r2SCAN+rVV10 run on monoclinic Cs3ScBr6 (C2/c, monoclinic) finished: formation energy per atom = -2.1 eV atom⁻¹
DFT (PBE) run on trigonal Ni3S4 (P-3m1, trigonal) finished: formation energy per atom = -0.2 eV atom⁻¹ [observed: Ni3S4 (Fd-3m): formation enthalpy = -301.2 kJ/mol (298 K)]
DFT (r2SCAN) run on trigonal Pt3CuB (P3m1, trigonal) finished: formation energy per atom = -0.1 eV atom⁻¹
hybrid DFT (HSE06) run on ⅔ H + ⅓ SH on Si(111) at −1.5% strain finished: IP = 5.13 eV, electron affinity (EA) = 4.14 eV
DFT (PBE) run on orthorhombic K2Li5Pt10 (Amm2, orthorhombic) finished: calculated VBM–CBM gap = 0.0 eV
r2SCAN+rVV10 run on cubic K3AsSe3 (P213, cubic) finished: cell volume per atom = 32 A^3/atom
DFT (PBE) run on L10 PtCd(101) surface finished: electron work function = 4.7 eV
DFT (r2SCAN) run on monoclinic Cu2ZnSiS4 (Pc, monoclinic) finished: crystal density = 4.04 g/cm³, energy relative to competing phases = -17 meV/atom, energy of cohesion = 3.90 eV atom⁻¹ [observed: Cu2ZnSiS4 (orthorhombic wurtz-stannite, Pmn21): density = 3.94 g/cm³ (observed)]
DFT (r2SCAN) run on Ca6AlSbO2 (P4/mmm), (111) surface finished: γ_surf = 0.9 J m⁻²
DFT (r2SCAN) run on hexagonal BaCu(0001) surface (P63/mmc, hexagonal) finished: γ_surf = 0.2 J m⁻²
r2SCAN+rVV10 run on trigonal Na2PbF6 (P-31m, trigonal) finished: DOS effective mass of electrons mde = 0.86 m0, smallest principal value of the conduction-band effective mass tensor = 0.86 m0, heaviest principal electron mass = 0.90 m0, interband spacing to the next-higher band at the electron band edge = 5.00 eV, valence-band DOS effective mass = 24.91 m0, hole effective mass in the lightest direction = 9.59 m0
hybrid DFT (HSE06) run on PbFCl-type PbIF finished: calculated Eg (direct) = 2.63 eV
DFT (r2SCAN) run on cubic ZrCu2Zn(111) surface (Fm-3m, cubic) finished: γ_surf = 1.9 J m⁻²
DFT (r2SCAN) run on monoclinic ScSbO4 (P2/c, monoclinic) finished: formation energy per atom = -2.6 eV atom⁻¹
DFT (PBEsol) run on Ti on 3-plane AlP on Si(110) finished: log10 of the midgap density of states = 13.58 per eV and cm², interfacial work of separation = 2.06 J m⁻², interface slope parameter S = 0.12
DFT (r2SCAN) run on orthorhombic PrNiH3(110) surface (Cmcm, orthorhombic), no spin finished: electron work function = 2.0 eV